First-principles data

When LaCoGe3 (I4mm) is calculated with r²SCAN, the crystal density is 7.43 g/cc, the decomposition energy ΔE_d (compound minus competing phases) is -45 meV/atom, the crystal binding energy relative to isolated atoms is 4.63 eV per atom and the DOS at the Fermi level is 0.35 per eV per atom.

We ran r²SCAN on MoFeGa4 (F222) and found that its crystal density is 8.16 g/cc, its decomposition energy ΔE_d (compound minus competing phases) is 114 meV/atom, its crystal binding energy relative to isolated atoms is 3.66 eV per atom and its DOS at the Fermi level is 0.25 per eV per atom.

We ran r²SCAN on NaAuGe (Pnma) and found that its crystal density is 8.02 g/cc, its decomposition energy ΔE_d (compound minus competing phases) is 45 meV/atom, its crystal binding energy relative to isolated atoms is 3.08 eV per atom and its DOS at the Fermi level is 0.24 per eV per atom.

We ran r²SCAN on WIr2B3 (P-6m2) (no spin) and found that its crystal density is 15.31 g/cc, its crystal binding energy relative to isolated atoms is 6.94 eV per atom and its DOS at the Fermi level is 0.55 per eV per atom.

When W3P (Pm-3n) (no spin) is calculated with r²SCAN, the crystal density is 16.50 g/cc, the crystal binding energy relative to isolated atoms is 6.58 eV per atom and the DOS at the Fermi level is 0.58 per eV per atom.

When MgSO4 (R-3) is calculated with r2SCAN+rVV10, the crystal density is 2.93 g/cc, the decomposition energy ΔE_d (compound minus competing phases) is 173 meV/atom and the crystal binding energy relative to isolated atoms is 4.72 eV per atom. Experiment gives MgSO4 (orthorhombic) a density of 2.908 g/cm³ (calculated from X-ray cell). Experiment gives MgSO4 (phase not stated) a cohesive energy of 2708.1 kJ/mol (298 K).

When KFe2TaSe4 (Cm) is calculated with r2SCAN+rVV10, the crystal density is 4.69 g/cc, the decomposition energy ΔE_d (compound minus competing phases) is 101 meV/atom and the crystal binding energy relative to isolated atoms is 4.47 eV per atom.

When CuVF7 (P21/m) is calculated with r2SCAN+U, the crystal density is 3.25 g/cc and the decomposition energy ΔE_d (compound minus competing phases) is 45 meV/atom.

We ran GGA-PBE on Zr2FeCo3 (R-3m) and found that its crystal density is 8.23 g/cc, its decomposition energy ΔE_d (compound minus competing phases) is -5 meV/atom, its crystal binding energy relative to isolated atoms is 5.72 eV per atom and its DOS at the Fermi level is 1.04 per eV per atom.

We ran GGA-PBE on CoBe2 (I4/mmm) and found that its crystal density is 5.04 g/cc, its decomposition energy ΔE_d (compound minus competing phases) is 1 meV/atom, its crystal binding energy relative to isolated atoms is 4.43 eV per atom and its DOS at the Fermi level is 0.32 per eV per atom.

When UBC (Cmcm) is calculated with GGA-PBE, the crystal density is 12.19 g/cc, the decomposition energy ΔE_d (compound minus competing phases) is -43 meV/atom, the crystal binding energy relative to isolated atoms is 7.25 eV per atom and the DOS at the Fermi level is 1.25 per eV per atom.

We ran r²SCAN on Zn2B2O5 (Imm2) and found that its crystal density is 4.17 g/cc, its decomposition energy ΔE_d (compound minus competing phases) is 92 meV/atom and its crystal binding energy relative to isolated atoms is 5.40 eV per atom.